Simulation summary

r2SCAN+rVV10 gives O3TlV (Pbcm, #57) a net spin moment of 0.0 μB per atom.
HSE06, with the vacuum from r2SCAN+rVV10 predicts that the (0001) surface of AlB2N3 (P-62m) has a HSE06 depth of the valence band maximum below the vacuum level of 5.76 eV and a HSE06 electron affinity of the most stable surface of 1.76 eV.